Simulation summary

r²SCAN+rVV10 with HSE06 band edges run on P63/mmc Ru(0001) on Pnma YAlO3(001), fit 2 (remark: this method failed a lab check: a barrier's change between two metals on one substrate) finished: electron Schottky barrier = 3.45 eV, hole Schottky barrier = 3.90 eV
r²SCAN with HSE06 band edges run on interface between Ti and CdSe(0001) (remark: this method failed a lab check: a barrier's change between two contacts on one III–V crystal; this method failed a lab check: a barrier's change between two nitrides or other such compounds on Si or Ge) finished: electron Schottky barrier = -0.520 eV, hole Schottky barrier = 1.93 eV
r²SCAN+rVV10 with HSE06 band edges run on orthorhombic AlGaN2(010) [wurtzite (10-10)] with a bcc Mo(110) overlayer, coincidence cell 3 (remark: this method failed a lab check: a barrier's change between two metals on one substrate) finished: electron Schottky barrier = 1.94 eV, hole Schottky barrier = 2.45 eV
r²SCAN+rVV10 with HSE06 band edges run on cubic Rb2S(111) with a fcc Ag(111) overlayer (remark: this method failed a lab check: a barrier's change between two metals on one substrate) finished: electron Schottky barrier = 2.19 eV, hole Schottky barrier = 0.767 eV
r²SCAN+rVV10 with HSE06 band edges run on cubic Si(111) with a cubic LaNi2(111) overlayer (remark: this method failed a lab check: a barrier's change between two metals on one substrate) finished: electron Schottky barrier = 0.576 eV, hole Schottky barrier = 0.540 eV
r²SCAN+rVV10 with HSE06 band edges run on cubic SrF2(110) with a fcc Ac(110) overlayer, coincidence cell 2 (remark: this method failed a lab check: a barrier's change between two metals on one substrate) finished: electron Schottky barrier = 1.31 eV, hole Schottky barrier = 7.76 eV
r²SCAN with HSE06 band edges run on interface between Ni and BeTe(110) (remark: this method failed a lab check: a barrier's change between two contacts on one III–V crystal; this method failed a lab check: a barrier's change between two nitrides or other such compounds on Si or Ge) finished: electron Schottky barrier = 1.37 eV, hole Schottky barrier = 1.04 eV
r²SCAN+rVV10 with HSE06 band edges run on fluorite-type HgF2(111) with a rhombohedral Bi(0001) overlayer (remark: this method failed a lab check: a barrier's change between two metals on one substrate) finished: electron Schottky barrier = -0.202 eV, hole Schottky barrier = 2.69 eV
r²SCAN+rVV10 with HSE06 band edges run on cubic NaF(100) with a δ-NbN(100) overlayer, coincidence cell 2 (remark: this method failed a lab check: a barrier's change between two metals on one substrate) finished: electron Schottky barrier = 2.20 eV, hole Schottky barrier = 6.64 eV
r²SCAN with HSE06 band edges run on interface between Ir and Si(001) finished: electron Schottky barrier = 0.618 eV, hole Schottky barrier = 0.501 eV [experiment: Ir on Si: Schottky barrier for electrons 0.77 eV (300 K, n-type, highest reported value), Schottky barrier for holes 0.25 eV ((001) face, laterally homogeneous, image-force corrected, I/V)]
r²SCAN+rVV10 with HSE06 band edges run on P6422 TaSi2(10-10) on F-43m GaP(110) (remark: this method failed a lab check: a barrier's change between two metals on one substrate) finished: electron Schottky barrier = 1.47 eV, hole Schottky barrier = 0.738 eV
r²SCAN+rVV10 with HSE06 band edges run on Ir(111) coating on CaWO4(001) finished: electron Schottky barrier = 1.66 eV
r²SCAN+rVV10 with HSE06 band edges run on cubic CdF2(110) with a CrB-type NiB(111) overlayer (remark: this method failed a lab check: a barrier's change between two metals on one substrate) finished: electron Schottky barrier = 0.786 eV, hole Schottky barrier = 4.44 eV
r²SCAN+rVV10 with HSE06 band edges run on trigonal MgI2(0001) with an AlB2-type YbSi2(10-11) overlayer, coincidence cell 2 (remark: this method failed a lab check: a barrier's change between two metals on one substrate) finished: electron Schottky barrier = 1.20 eV, hole Schottky barrier = 2.94 eV
r²SCAN+rVV10 with HSE06 band edges run on RuAl(110)/monolayer PtTe2 (remark: this method failed a lab check: a barrier's change between two contacts, against spectra) finished: electron Schottky barrier = 0.985 eV, hole Schottky barrier = -0.334 eV
r²SCAN+rVV10 with HSE06 band edges run on Mo(110) coating on MgWO4(−111) finished: electron Schottky barrier = 0.989 eV
r²SCAN with hybrid band edges run on amorphous La0.6Zr0.4O1.24N0.31 on 4H-SiC (remark: a learned potential made the glass; this method failed a lab check: barrier for electrons) finished: electron tunneling barrier = 0.271 eV
r²SCAN+rVV10 with HSE06 band edges run on monolayer MoSSe (S side down) on NiSi2(110) (remark: this method failed a lab check: a barrier's change between two contacts, against spectra) finished: electron Schottky barrier = 0.641 eV, hole Schottky barrier = 1.31 eV
r²SCAN+rVV10 with HSE06 band edges run on rock-salt MgO(100) with a hcp Os(10-10) overlayer (remark: this method failed a lab check: a barrier's change between two metals on one substrate) finished: electron Schottky barrier = 3.47 eV, hole Schottky barrier = 3.22 eV
r²SCAN+rVV10 with HSE06 band edges run on cubic SrS(100) with a tetragonal Sn(110) overlayer, coincidence cell 2 (remark: this method failed a lab check: a barrier's change between two metals on one substrate) finished: electron Schottky barrier = 1.64 eV, hole Schottky barrier = 1.77 eV
r²SCAN+rVV10 with HSE06 band edges run on R-3m PtCoO2(0001) on R-3m Ba3V2O8(0001) (remark: this method failed a lab check: a barrier's change between two metals on one substrate) finished: electron Schottky barrier = 0.385 eV, hole Schottky barrier = 4.96 eV
r²SCAN+rVV10 with HSE06 band edges run on rock-salt MgO(100) with a hexagonal TiB2(10-11) overlayer, coincidence cell 2 (remark: this method failed a lab check: a barrier's change between two metals on one substrate) finished: electron Schottky barrier = 3.34 eV, hole Schottky barrier = 3.36 eV
r²SCAN+rVV10 with HSE06 band edges run on orthorhombic AlGaN2(100) [wurtzite (11-20)] with an orthorhombic NiGe(001) overlayer (remark: this method failed a lab check: a barrier's change between two metals on one substrate) finished: electron Schottky barrier = 2.06 eV, hole Schottky barrier = 2.32 eV
r²SCAN with HSE06 band edges run on interface between Ru and SiGe(001) finished: electron Schottky barrier = 0.665 eV, hole Schottky barrier = 0.369 eV
r²SCAN+rVV10 with HSE06 band edges run on orthorhombic CaZrO3(100) with a L21 Co2FeAl(110) overlayer (remark: this method failed a lab check: a barrier's change between two metals on one substrate) finished: electron Schottky barrier = 1.66 eV, hole Schottky barrier = 3.98 eV
r²SCAN with HSE06 band edges run on interface between α-FeSi2 and ZnS(110) (remark: this method failed a lab check: a barrier's change between two contacts on one III–V crystal; this method failed a lab check: a barrier's change between two nitrides or other such compounds on Si or Ge) finished: electron Schottky barrier = 1.58 eV, hole Schottky barrier = 1.78 eV
r²SCAN with HSE06 band edges run on WSi2 on SiGe(110) finished: electron Schottky barrier = 0.711 eV, hole Schottky barrier = 0.323 eV
r²SCAN+rVV10 with HSE06 band edges run on cubic NaCl(100) with a cubic HoTl(100) overlayer (remark: this method failed a lab check: a barrier's change between two metals on one substrate; 4f levels left out) finished: electron Schottky barrier = 0.979 eV, hole Schottky barrier = 5.71 eV
r²SCAN with HSE06 band edges run on interface between Mg and SiGe(001) finished: electron Schottky barrier = 0.336 eV, hole Schottky barrier = 0.698 eV
r²SCAN+rVV10 with HSE06 band edges run on rhombohedral B6As(10-11) with a fcc Pt(111) overlayer, coincidence cell 2 (remark: this method failed a lab check: a barrier's change between two metals on one substrate) finished: electron Schottky barrier = 1.96 eV, hole Schottky barrier = 1.43 eV
r²SCAN+rVV10 with HSE06 band edges run on Ni(111) coating on SrSnO3(001) finished: electron Schottky barrier = 0.288 eV
r²SCAN+rVV10 with HSE06 band edges run on Ru(11-20)/monolayer WSe2 (remark: this method failed a lab check: a barrier's change between two contacts, against spectra) finished: electron Schottky barrier = 0.873 eV, hole Schottky barrier = 0.877 eV